DFT results

We ran r²SCAN on La2MgAl2O7 in P-421m and found that its bulk modulus B_0 is 120 GPa. We ran PBEsol on magnesium tellurite in Pnma and found that its bulk modulus B_0 is 97 GPa. We ran r²SCAN on AlCoY₂ in P6₃/mmc and found that its bulk modulus B_0 is 46 GPa. When MgSi₂O₅ in P2/c is calculated with r²SCAN, the bulk modulus B_0 is 87 GPa. When Ba3Ca2Ge3 in Cmcm is calculated with r²SCAN, the bulk modulus B_0 is 28 GPa. When CsRbKSnBS5 in P-1 is calculated with r²SCAN+rVV10, the bulk modulus B_0 is 18 GPa. We ran r²SCAN on kesterite-type CuLi₂PS₄ and found that its bulk modulus B_0 is 48 GPa. We ran r²SCAN on HfCoGa in P-62m and found that its bulk modulus B_0 is 156 GPa. We ran r²SCAN+rVV10 on neodymium ditelluride in P4/nmm and found that its bulk modulus B_0 is 62 GPa. We ran r²SCAN on PdNi in R3̄m and found that its bulk modulus B_0 is 193 GPa. When orthorhombic lanthanum yttriate is calculated with r²SCAN+rVV10, the bulk modulus B_0 is 148 GPa. We ran r²SCAN on ScTi3Sn7SbO16 in P21 and found that its bulk modulus B_0 is 69 GPa. When CsLi4AlAs2S in Ibam is calculated with r²SCAN+rVV10, the bulk modulus B_0 is 31 GPa. When Ga₁₀Si₂O₁₉ in Cmc2₁ is calculated with r²SCAN, the bulk modulus B_0 is 128 GPa. We ran r²SCAN+U on KCu3Ni3Sc(P2O7)4 in P1 and found that its bulk modulus B_0 is 122 GPa. When Sn₂LiAs₂ in R3̄m is calculated with r²SCAN+rVV10, the bulk modulus B_0 is 42 GPa. We ran r²SCAN on AlInHgS₄ in I4̄ and found that its bulk modulus B_0 is 37 GPa. We ran r²SCAN on InCo₈Mg₃B₈ in P1̄ and found that its bulk modulus B_0 is 134 GPa. We ran r²SCAN on Mo₇TaGe₁₆ in I4/mmm and found that its bulk modulus B_0 is 175 GPa. When SnAu₄Cu₂Pd₃ in Cmmm is calculated with r²SCAN+rVV10, the bulk modulus B_0 is 168 GPa. When PtY₂Ge in Amm2 is calculated with r²SCAN, the bulk modulus B_0 is 97 GPa. We ran r²SCAN on WHoO₄Br in P1̄ and found that its bulk modulus B_0 is 58 GPa. We ran r²SCAN on Zr₃₀In₅BBi₁₈ in P3̄1m and found that its bulk modulus B_0 is 102 GPa. When GaInSe₃ in R3m is calculated with r²SCAN+rVV10, the bulk modulus B_0 is 37 GPa. When La4Al3O10 in I4/mmm is calculated with r²SCAN, the bulk modulus B_0 is 195 GPa. We ran r²SCAN on Zr₂BaGeO in P4/nmm and found that its bulk modulus B_0 is 84 GPa. When B₇AsO₁₂ in P1̄ is calculated with r²SCAN, the bulk modulus B_0 is 29 GPa. We ran r²SCAN+rVV10 on Ga₂InS₄ in Imm2 and found that its bulk modulus B_0 is 41 GPa. When Ag2InAlO4 in P-3m1 is calculated with r²SCAN, the bulk modulus B_0 is 145 GPa. We ran PBEsol on CsBC7 in P63/mmc and found that its bulk modulus B_0 is 100 GPa. When InAl2Sb3 in P3m1 is calculated with r²SCAN+rVV10, the bulk modulus B_0 is 53 GPa. We ran r²SCAN on Ti₁₄Ge₃N₁₂ in P6̄m2 and found that its bulk modulus B_0 is 240 GPa.